First-principles data

DFT-LDA run on MgNi3 (P63/mmc), (0001) surface, 4.1 Å film finished: calculated E_gap = 0.0 eV